Computed values

According to r²SCAN, Ir substituting for Ru in B20 RuGe (space group P213) (1 in 16) has a ΔE_sub of 0.30 eV.

According to HSE06, RbCuMnS2 (space group I-4m2) has a computed energy band gap of 2.37 eV.

According to LDA, Mn3SnGe2 (space group P6/mmm) has a DOS near E_F (about ±0.4 eV) of 0.770 states/eV per atom, a spin polarization near the Fermi level of 4.27 % and a maximum local spin moment of 1.927 μ_B.

According to r²SCAN, the V_{Zr}⁰ defect in Hf2ZrAl (space group #123) (supercell size: 32 atoms) has a mean radial shift ⟨Δr⟩ of the defect's first neighbours (negative if inward) of -0.029 angstrom and a maximum host-atom displacement of 0.070 angstrom.

According to HSE06, InAl4BP6 (space group Cm) has an E_f of -0.45 eV atom⁻¹.

According to HSE06, Ta2Ti3C5(001) surface (space group #71) (t_film = 7.7 Å) (remark: doubtful: it includes the strain energy of another functional's geometry) has a surface energy of 3.71 J/m2.

According to r²SCAN, Au7Ag3 (space group C2/m) has an E_f of -0.06 eV atom⁻¹.

According to r²SCAN+SOC, Ba2AuTe2F2 (space group #115) has a DOS near E_F (about ±0.4 eV) of 0.410 states/eV per atom.

At the MACE-MPA-0 (machine-learned potential) level, Nb2Ru (space group #69) shows a bulk modulus B of 227 GPa.

According to PBEsol, the P_{Se} defect in a sheet of PtTa2S4Se2 (1-in-10 replacement) has a DOS near E_F (about ±0.4 eV) of 0.152 states/eV per atom.

According to r²SCAN, TaAs2 (tantalum diarsenide) (space group #139) has an E_f of -0.23 eV atom⁻¹.

According to HSE06, a neutral Mo vacancy in Ta2MoN3 (space group P-62m) (36-atom cell) has a DOS near E_F (about ±0.4 eV) of 0.200 states/eV per atom.

According to HSE06, the V_{Zr}⁰ defect (site 2 of 2) in Zr2Ti3NbN6 (space group #25) (supercell size: 48 atoms, reference: pure elements) (remark: doubtful: it includes the strain energy of another functional's geometry) has a formation energy E_f of 3.23 eV.

According to rSCAN, BaHBr2 (space group #10) (remark: doubtful) has a directionally averaged hole effective mass (harmonic mean) of 0.957 m_e.

According to HSE06, Fe substituting for Pt (site 1 of 3) in Pt5Ag3 (space group Cm) (1 in 20) has a DOS near E_F (about ±0.4 eV) of 0.478 states/eV per atom, a spin polarization near the Fermi level of -12.43 %, a total magnetization of the cell of 7.152 μ_B and a maximum local spin moment of 3.825 μ_B.

At the LDA level, the Zr_{La} defect in LaF3 (lanthanum(III) fluoride) (space group #176) (1-in-12 replacement) shows a total magnetization of the cell of 1 μ_B and a maximum local spin moment of 0.387 μ_B.